DFT results

crystal	space group	system	functional	remark	electron affinity χ [eV]
GaAlSe3	Cc	(010) surface, ending in AlSe2 over Ga2Se2, from the bulk band edges	HSE06 hybrid DFT	-	3.52
Be2Si2As3P	C2	(110) surface, ending in half a plane of As over Be, from the bulk band edges	HSE06 hybrid DFT	-	3.60
V₂P₄S₁₃	P1̄	(011) face, terminated by 2 S over 2 S and S, from the bulk band edges	HSE06 hybrid DFT	-	4.52
Ca₂WO₅	C2	(201̄) face, terminated by Ca over O, from the bulk band edges	r2SCAN meta-GGA	-	1.61
BaRh₂(P₂O₇)₂	P1̄	(001) face, terminated by O over O, from the bulk band edges	HSE06 hybrid DFT	-	5.54
KNd₂CuS₄	Cmcm	(130) face, terminated by half a plane of Cu over K, from the bulk band edges	r2SCAN meta-GGA	4f levels left out	3.23
K₂SrCr₂O₈	R3̄m	(011̄5) face, terminated by O over 2 O, from the bulk band edges	HSE06 hybrid DFT	-	3.64
ordered SiSe₀.₅S₁.₅	Cm	(201̄) face, terminated by S over S and 2 Si, from the bulk band edges	HSE06 hybrid DFT	-	3.29
Cu2HgSiTe2Se2	Fmm2	(111) surface, ending in half a plane of Hg over Se, from the bulk band edges	HSE06 hybrid DFT	-	4.58
Cu₂CdGeSe₂S₂	C2	(001) face, terminated by half a plane of Cd over Se, from the bulk band edges	HSE06 hybrid DFT	-	4.22
Ba(OH)2·H2O	Pmc21	(110) surface, ending in O (out of OH) over H (out of OH) and BaH, from the bulk band edges	r²SCAN+rVV10	-	0.29
Sn₂IF₃	Cmcm	(010) face, terminated by half a plane of I over 2 Sn, from the bulk band edges	HSE06 hybrid DFT	-	3.09
Mn₂GeS₄	Pnma	(110) face, terminated by 2 S over GeS₂, from the bulk band edges	r2SCAN meta-GGA	-	4.46
AgGaSeS	I212121	(011) surface, ending in S over Ga, from the bulk band edges	r2SCAN meta-GGA	-	4.75
Gd2GeO5	P21/c	(100) surface, ending in 2 O over Gd, from the bulk band edges	r2SCAN meta-GGA	-	1.71
Sr2MnMoO6	P21/c	(001) surface, ending in 2 O over MnMo, from the bulk band edges	HSE06 hybrid DFT	-	3.61
TlCdBr3	Pnma	(001) surface, ending in Br over Tl, from the bulk band edges	HSE06 hybrid DFT	-	2.99
AgCu3In4Te8	P1	(102) surface, ending in Te over Cu2In2Te2, from the bulk band edges	HSE06 hybrid DFT	-	4.24
Li₃Ga(BO₃)₂	P1̄	(011) face, terminated by Li over LiO₂, from the bulk band edges	HSE06 hybrid DFT	-	1.19
Ba3Ca2Si2N6	C2/c	(110) surface, ending in N over Ba, from the bulk band edges	HSE06 hybrid DFT	-	-0.08
Rb₂Ga₂O(BO₃)₂	P2₁/c	(010) face, terminated by O over 2 O, from the bulk band edges	r2SCAN meta-GGA	-	2.28
NaNbN₂	R3̄m	(101̄7) face, terminated by half a plane of Na over N, from the bulk band edges	r2SCAN meta-GGA	-	1.95
Cu2HgSiTe3Se	Cm	(11-1) surface, ending in half a plane of Hg over Se, from the bulk band edges	r²SCAN+rVV10	-	4.49
AgFe(SO₄)₂	C2/m	(001) face, terminated by half a plane of Ag over O, from the bulk band edges	HSE06 hybrid DFT	-	4.26
Pd(SO₄)₂	C2/m	(110) face, terminated by O over O and S, from the bulk band edges	HSE06 hybrid DFT	-	7.01
LiBH₄·H₂O	P2₁/c	(100) face, terminated by H over H and H, from the bulk band edges	r²SCAN+rVV10	-	0.49
TiSe₃	P2₁/m	(100) face, terminated by Se over Ti, from the bulk band edges	HSE06 hybrid DFT	-	4.36
ordered Mg₀.₅Cd₀.₂₅Zn₀.₂₅S	I4̄2m	(101) face, terminated by half a plane of S over Mg, from the bulk band edges	r2SCAN meta-GGA	-	3.79
Cs₂NaC₆N₉	P6₃/m	(101̄0) face, terminated by N over Cs₂C₂N₂, from the bulk band edges	r2SCAN meta-GGA	-	0.83
La₃GaOS₅	Pnma	(001) face, terminated by S over GaS, from the bulk band edges	r2SCAN meta-GGA	-	4.83
ordered Mg₀.₅Hg₀.₂₅Cd₀.₂₅S	I4̄2m	(110) face, terminated by Mg₂S₂ over HgCdS₂, from the bulk band edges	r2SCAN meta-GGA	-	4.15
CoP₂	P2₁/c	(010) face, terminated by P over Co, from the bulk band edges	HSE06 hybrid DFT	-	5.14